According to GGA-PBEsol, ordered Hg0.2Zn0.8S0.6Se0.4 [Imm2] has a lowest optical phonon at the zone centre (negative if imaginary) of 31.50 cm⁻¹.

At the HSE12s level, Fe2Co [I4/mmm] shows a density of states within about 0.2 eV of the Fermi level of 0.246 states/eV per atom, a spin polarisation near the Fermi level of -14.75 % and a largest spin moment on one atom of 3.335 μB.

According to HSE, an Ag2GaAl6(100) slab [C2/m] (film 8.5 angstroms in thickness) has a calculated band gap of 0.0 eV.

At the PET-OMat-S (machine-learned potential) level, Pd5In2Ge [Pbam] shows a volume of 17 Å³ per atom.

At the MACE-MPA-0 (machine-learned potential) level, a Mn2Fe3Co2(110) slab [C2/m] (film 11.4 angstroms in thickness) shows a surface energy of 2.5 J/m².

At the GGA-PBEsol level, Si-site Ga in Pt5AgSi [P4/mmm] (substituted fraction x = 1/4) shows a density of states within about 0.4 eV of the Fermi level of 0.749 states/eV per atom.

According to HSE, Ta16Ru2C9 [C2/m] (pair arrangement: intermediate) has a density of states within about 0.4 eV of the Fermi level of 0.308 states/eV per atom.

According to r²SCAN, Ga-site Cd in In2GaSb3 [C2/m] (substituted fraction x = 1/4) has a density of states within about 0.4 eV of the Fermi level of 0.344 states/eV per atom.

At the HISS level, a neutral missing Si atom (5-fold site) in Ca2ScPt4Si3 [C222] (supercell of 30 atoms) shows a density of states within about 0.4 eV of the Fermi level of 0.390 states/eV per atom.

At the HSE level, a RbHgBr3(110) slab [C2/m] (film 8.3 angstroms in thickness) shows an ionization energy of 7.5 eV.

According to HSE, RhAuIn4 [P4/mmm] (remark: doubtful: it includes the strain energy of another functional's geometry) has a formation energy of -0.4 eV per atom.

According to GGA-PBEsol, a (110) film of Sc2PtPd (~9 Å thick, outermost Pd replaced by Ru) has a work function of 4.0 eV.

At the r2SCAN+D3(BJ)-ATM level, HfGa2Al3 [P-4m2] shows a density of states within about 0.4 eV of the Fermi level of 0.348 states/eV per atom.

According to LDA, the (110) surface of ZrCu2Ga [Fm-3m] (8.7 Å film) has a work function of 4.7 eV.

According to SOGGA, an ordered Cd0.2Zn0.8S(010) slab [Imm2] (film 9.6 angstroms in thickness) has an ionization energy of 5.8 eV.

At the WC level, neutral Mg on the Zn site in Mg2CoZn3 [R-3m] (24-atom simulation cell, with respect to the elemental phases) (remark: doubtful: it includes the strain energy of another functional's geometry) shows a formation energy of 0.7 eV.

According to GGA-PBEsol, a FeNi4(100) slab [C2/m] (film 7.1 angstroms in thickness) has a magnetic moment of 1.1 μB per atom.

At the HSE level, Bi-site Cd (site 3 of 4) in Bi4Ta2O11 [P-1] (substituted fraction x = 1/8) shows a calculated widest gap near the Fermi level of 2.482 eV, a calculated gap between filled and empty levels of 0.930 eV, a net spin moment of the cell of 1 μB and a largest spin moment on one atom of 0.176 μB.

According to HSEsol, NaCeSe2 [R-3m] has a largest spin moment on one atom of 0.987 μB.

At the MACE-MPA-0 (machine-learned potential) level, Te-site As (next to 2 Ba and 2 La) in BaLa2Te4 [Cmcm] (substituted fraction x = 1/16) shows a substitution energy of 1.6 eV.

At the PBEsol+DMFT level, CoNi2Cu4 [Immm] shows a largest lasting moment of a d shell in the paramagnet of 1.244 μB, a largest instantaneous moment of a d shell of 1.691 μB and a mass enhancement of the quasiparticles of 3.220.

According to HSE, a neutral missing Zr atom (site 3 of 3) in HfZr5N6 [P-6m2] (48-atom simulation cell, with respect to the elemental phases) (remark: doubtful: it includes the strain energy of another functional's geometry) has a formation energy of 4.6 eV.

At the rMS-RPBEl level, CeCo2Ge2 [I4/mmm] (remark: doubtful: it includes the strain energy of another functional's geometry) shows a formation energy of -0.6 eV per atom.

According to HSE, Pd-site Ag in SrPd3CuB [P6/mmm] (substituted fraction x = 1/18) (remark: doubtful: it includes the strain energy of another functional's geometry) has a substitution energy of 1.5 eV.